Relaxed structures from a DFT study of the etch step (*O)SnF3 + HF(g) + H2O(g) → *OH + H2O(g) + SnF4(g) (HF breaking the last Sn-O back bond, with H2O as the proton's relay; once the site has reacted with 2 HF; Sn in place of the reacting Si atom; the site also has a dative bond to *OH) on α-cristobalite SiO2(101) with 4.9 single silanols per nm²

They can include metastable forms, forms that only their symmetry keeps from distorting, and reference structures, such as a clean host or a free molecule. Many lattices were held, and may come from another functional. Learned potentials proposed many of the starting structures, and made any amorphous part.

A slab (4 F, 20 H, 64 O, 31 Si and 1 Sn atoms), relaxed in r2SCAN+rVV10 with the first 40 atoms held:
120
Lattice="12.8567 0 0 -2.0524 12.6918 0 0 0 25" pbc="T T F"
H 7.08 2.814 6
H 3.353 5.987 6
H -0.375 9.16 6
H 8.755 12.333 6
H 1.73 0.184 6.474
H 10.859 3.357 6.474
H 7.132 6.53 6.474
H 3.405 9.703 6.474
O 5.86 1.102 7.332
O 2.133 4.275 7.332
O 11.262 7.448 7.332
O 7.535 10.621 7.332
Si 6.589 2.542 7.355
Si 2.862 5.715 7.355
Si -0.866 8.888 7.355
Si 8.264 12.061 7.355
Si 2.254 0.295 7.843
O 9.267 0.518 7.774
Si 11.383 3.467 7.843
O 5.539 3.691 7.774
Si 7.656 6.64 7.843
O 1.812 6.864 7.774
Si 3.929 9.813 7.843
O 10.941 10.037 7.774
O 0 2.816 7.898
O 9.129 5.989 7.898
O 5.402 9.162 7.898
O 1.675 12.335 7.898
Si 5.232 0.017 8.345
O 2.383 1.84 8.29
Si 1.505 3.19 8.345
O 11.512 5.013 8.29
Si 10.634 6.363 8.345
O 7.785 8.186 8.29
Si 6.907 9.536 8.345
O 4.058 11.358 8.29
O 7.806 2.577 8.414
O 4.078 5.75 8.414
O 0.351 8.923 8.414
O 9.481 12.096 8.414
Si 9.097 1.716 8.847
O 10.406 2.666 8.874
Si 5.373 4.894 8.853
O 6.683 5.845 8.864
Si 1.647 8.063 8.853
O 2.956 9.021 8.868
Si 10.777 11.236 8.854
O -0.772 12.186 8.865
O 5.297 0.606 9.846
O 1.605 3.868 9.802
O 10.701 6.995 9.829
O 6.927 10.194 9.818
O 8.861 1.118 10.348
O 1.437 7.477 10.337
O 10.536 10.674 10.346
O 5.162 4.339 10.352
H 5.003 11.507 11.012
O 0.413 2.074 11.22
Si 1.065 3.55 11.285
O 9.335 5.364 11.333
Si 10.175 6.748 11.33
O 5.732 8.41 11.332
Si 6.486 9.823 11.315
Si 4.746 0.383 11.364
O 2.032 11.597 11.394
O 11.078 0.727 11.733
O 3.647 1.526 11.688
O -0.043 4.655 11.672
O 9.165 7.928 11.743
Si 9.604 1.353 11.759
O 3.549 7.011 11.846
Si 2.047 7.611 11.833
O -0.178 10.181 11.766
Si -1.651 10.825 11.818
O 5.413 11.03 11.751
O 7.254 3.826 11.86
Si 5.765 4.462 11.85
O 9.673 2.908 12.176
Si 12.574 1.066 12.267
Si 8.75 4.224 12.295
O 5.896 5.998 12.349
O 2.152 9.151 12.3
O 7.699 9.981 12.33
O -1.515 12.37 12.264
O 5.991 0.527 12.367
O 2.25 3.614 12.375
O 11.377 6.714 12.398
Si 5.031 7.365 12.378
Si 1.288 10.522 12.362
Si 3.514 2.692 12.816
Si -0.198 5.807 12.807
O 1.106 6.764 12.829
Si 8.964 9.1 12.836
O 4.831 3.628 12.856
O 10.27 10.043 12.88
O 8.82 0.573 12.99
Sn 5.044 12.185 13.612
O -0.281 1.788 13.717
H 9.441 0.664 13.832
O 8.793 4.66 13.878
O 5.078 7.979 13.87
O 1.076 11.096 13.858
H 8.684 5.586 14.128
H 4.596 8.793 14.075
F 3.707 10.847 14.131
H 11.844 1.535 14.316
O 3.34 2.087 14.301
O -0.467 5.147 14.255
O 8.638 8.413 14.263
H 2.666 1.416 14.443
H -0.221 4.221 14.36
H 1.895 11.112 14.375
F 6.347 11.073 14.497
H 8.001 8.867 14.826
F 10.26 1.121 14.874
F 6.912 0.785 15.08
H 8.607 3.422 15.052
H 9.463 1.955 15.332
H 7.809 2.063 15.466
O 8.616 2.622 15.637
